Computed values

Hf on Si's site near the interface of HfO2 on Si(001) (1.3 Å into the Si from interface 2, the lower (001) face of Si against HfO2, at a site bonded to 4 Si) was studied in TASK (remark: one site in one model; includes a wider rearrangement of the stack; its depth differs with its charge), where its U_eff = E(q+1) + E(q−1) − 2E(q) at q = 0 equals 1.46 eV.
the reaction Hf(MeCp)2N* → Hf(MeCp)2* + N* on Hf/N-terminated HfN(100) was studied in harmonic transition-state theory on RPBE//rev-vdW-DF2 (remark: an adsorbate's ring lies on the surface, and has nearly left its metal; the barrier may be far too high, as the path may not begin at the reactant's lowest pose), where its log10(k$_f$/s⁻¹) at 200 °C equals -15.3, its log10(k$_f$/s⁻¹) at 300 °C equals -10.5 and its log10(k$_f$/s⁻¹) at 400 °C equals -7.2.
Within harmonic transition-state theory on rev-vdW-DF2, the reaction Ni(iPr-amd)2* → Ni(iPr-amd)* + iPr-amd* on Al/Ni-terminated NiAl(110) precovered with 1.8 CH3CH(CH2)CH3 per nm² (1.64 nm² cell, iPr-amd: N,N'-diisopropylacetamidinate) (remark: this method missed its lab check on clean surfaces' barriers; the barrier may be far too high, as the path may not begin at the reactant's lowest pose; the surface itself rearranges; the layer rearranges into a higher form than its reference, and a lower one may exist; may be too fast, as any rise to the separated fragments isn't counted) is found to have a log10(k$_f$/s⁻¹) at 200 °C of -4.1, a log10(k$_f$/s⁻¹) at 300 °C of -1.2 and a log10(k$_f$/s⁻¹) at 400 °C of 0.9.
Within binary-encounter-Bethe (BEB) theory on G0W0 levels//ωB97X-D3(BJ), gaseous GeMe3(OiPr) (name: isopropoxytrimethylgermane) (remark: not checked against measurements) is found to have a position of the maximum in the electron ionisation cross-section of 72 eV.
One N2 molecule in Zr$_2$Al$_2$O$_7$ glass (at one cell's bottleneck, in a ring of 3 Al, 2 Zr and 5 O atoms, centred 1.45 Å from the nearest atom of the undisturbed glass, closest contact N to O 2.20 Å) was studied in r2SCAN+rVV10 (remark: not checked against measurements; a learned potential made the glass; bonds of the glass change; for the intact gas, which may also react with the glass; a lower path may be missing), where its energy barrier for permeation from the gas phase to the highest saddle point on the most favourable path through the glass equals 4.97 eV, its diffusion barrier (highest point on the lowest-barrier path through the glass, relative to the lowest-energy site) equals 4.05 eV and its ZPE correction to the permeation barrier equals 0.07 eV.
An In atom (bonded to 6 O at 2.11 to 2.29 Å) in amorphous In-Zn oxide (In:Zn = 1:1) (defect-free, quenched sample 6) was studied in r2SCAN with semicore states (remark: such values missed their lab check, which had only other elements; a learned potential made the glass), where its C_Q(¹¹⁵In) equals 94 MHz.
Within r2SCAN+rVV10, the band of the C-C stretch of CH bonded to two C and Hf (mixed with the bend of CH bonded to two C and Hf; the higher in wavenumber of 2 such; 4 modes per cell) at the reacting site after the step O-H* + HfCp2Cl2 → O-Hf(C5H5)2Cl* + HCl on OH-covered monoclinic HfO$_2$($\bar{1}$11) (2.3 terminal OH nm⁻², 2.3 bridging OH nm⁻²) (1.3 nm² surface cell) (remark: such values missed their lab check in r2SCAN+rVV10; the product may have lower forms) is found to have an ω$_{harm}$ (lowest mode of the band) of 1390 cm-1 and a harmonic frequency ω of the band's highest-frequency mode of 1397 cm-1.
Within r2SCAN+rVV10, an m-Hf$_{0.5}$Zr$_{0.5}$O$_2$ (001) slab in vacuum (P21/c, 6 cation layers) (Hf and Zr in alternate planes, 2×1 cell, bare, doped with 1 La for Hf and 1 interstitial H per 53 Å² cell, dopants in the middle layers) (remark: not checked against measurements) is found to have a site-averaged lanthanum effective coordination number of 6.9, a mean lanthanum bond length ⟨d⟩ of 2.408 Å, an average q$_{Bader}$(La) of 2.15 e, a shortest lanthanum–hydrogen distance of 2.77 Å and an average bond vector change in regions remote from the dopants of 0.07 Å.
The magnesium-vacancy pair ($\mathrm{Mg_{In}}$–$\mathrm{V_{O}}$) in bixbyite In$_2$O$_3$ (In site with O coordination number 6 and average bond distance 2.19 Å, supercell moment 1 μB for charge +2, 0 μB for charge +1, metastable atomic arrangement for charge +1) was studied in HISS (remark: from an extrapolated curve; such values missed their lab check), where its reorganization energy in charge state +2, from the optimized geometry of charge state +1 equals 1.23 eV and its dimensionless Huang–Rhys coupling constant S for the defect relaxing in charge state +2 from its charge +1 geometry equals 38.
Within rev-vdW-DF2, a 3-layer stack of BN in Ab Ba Ab stacking (site letters run upward through the stack, cations lowercase and anions uppercase) (remark: not checked against measurements; this method probably binds layers somewhat too strongly) is found to have a binding energy per interface between layers of 20.69 meV/Å².
One excess Ar atom in CoSi$_2$ (Fm$\bar{3}$m, No. 225) (on a Co site, having kicked out the Co atom) was studied in r2SCAN + defect scattering theory (remark: not checked against measurements; less reliable, as a host atom has left its site; probably only metastable against splitting into two defects), where its residual resistivity per atomic percent in the dilute limit equals 25.5 μΩ cm per at.%.
Within HSE06, the yttrium-vacancy pair ($\mathrm{Y_{Al}}$–$\mathrm{V_{O}}$) in sapphire (Al$_2$O$_3$) (charge -1, spin 1/2, about C1 symmetry, nucleus: O with 4 Al at 1.84 to 2.07 Å, 3.19 Å from the atom with the most spin) is found to have a ¹⁷O HFC principal value A$_{ii}$ (lowest in magnitude) of -45.3 MHz, a principal component of A(¹⁷O) with the second-largest magnitude of -45.4 MHz, a ¹⁷O principal hyperfine coupling constant (largest in magnitude) of -63.4 MHz and an A$_{iso}$^core(¹⁷O) of 4.08 MHz.
the aqueous conversion of [Ca(C2HO4)(H2O)6]⁺ (dodecahedral, singlet, ligand bound by 2 carboxyl O, protonated at carboxyl O) to [Ca(C2HO4)(H2O)5]⁺ (pentagonal bipyramidal, singlet, ligand bound by 2 carboxyl O, protonated at carboxyl O) (balanced by liquid water; ligand, in any protonation state: oxalate) was studied in r2SCAN-D4/SMD//B3LYP-D4 with no outer waters (remark: not checked against measurements), where its standard free energy change ΔG° at 25 °C equals 0.7 kJ mol⁻¹.
Within RPBE at r2SCAN's lattice, the hydrogen-oxygen pair ($\mathrm{H_{i}}$–$\mathrm{O_{i}}$) in hexagonal La$_2$O$_3$ (charge -1, at a 6-fold site of O, C2h symmetry, local vibrational mode: the highest of 5, a bend or wag of H across its bonds to O and O) (remark: the structure may be metastable in r2SCAN) is found to have a harmonic frequency calculated in the 70-atom host supercell with one k-point of 1267 cm-1.
the gas-phase reaction Mo(cyclo[CH2CHCHCHCHCHCH])(CO)2 + Si(OH)2(OSiH3)2 → MoH(cyclo[CH2CHCHCHCHCHCH])(OSi(OH)(OSiH3)2)(CO)2 (second reactant: a molecular model of a geminal silanol; surface modeled: silica) was studied in transition-state theory with Eckart tunneling on ωB97M-V//ωB97X-D3(BJ) (remark: not checked against measurements; overstated, as the saddle lies below the reactants), where its log₁₀ of the rate coefficient in cm³ molecule⁻¹ s⁻¹ at 100 °C in the high-pressure limit equals -16.0.
the loss of one I atom from adsorbed SiI$_2$ to the Si/Ti-terminated Ti$_5$Si$_3$(0001) surface, leaving SiI* and I* was studied in harmonic transition-state theory on RPBE//rev-vdW-DF2 (remark: the program warned about an electronic state; further bonds break past the saddle), where its log10(k$_f$/s⁻¹) at 200 °C equals 1.5, its log10(k$_f$/s⁻¹) at 300 °C equals 3.5, its log10(k$_f$/s⁻¹) at 400 °C equals 4.9, its common logarithm of the rate constant of the back reaction in s⁻¹ per site, at 300 °C and unit coverages equals -3.7 and its log10 of the reaction probability per gas-surface collision at 300 °C equals 0.0.